DFT (r2SCAN) predicts that YbCmS3 (space group Cmcm) has a theoretical band gap with spin-orbit coupling of 0.00 eV.
DFT (r2SCAN) gives CaAu2In4 (space group #65) a theoretical band gap with spin-orbit coupling of 0.00 eV.
DFT (r2SCAN) gives Bi2ReO6 (space group Aea2) a theoretical band gap with spin-orbit coupling of 0.00 eV.
r²SCAN+rVV10 predicts that BaHfBi2 (space group #166) has a theoretical band gap with spin-orbit coupling of 0.00 eV.